According to r²SCAN+U, FeGaSbO6 in C2/c, monoclinic has a shear modulus G of 91.5 GPa, an E-modulus of 235 GPa, a Poisson ratio (ν) of 0.29, a ρ of 5.91 g/cc, a bulk modulus under hydrostatic loading of 177 GPa and a universal anisotropic index of 0.30.

According to r2SCAN, LaPd8P2 in C2/m, monoclinic has an elastic constant C11 of 198 GPa, an elastic constant C12 of 118 GPa, an elastic constant C13 of 135 GPa, an elastic constant C22 of 208 GPa, an elastic constant C23 of 115 GPa and an elastic constant C33 of 207 GPa.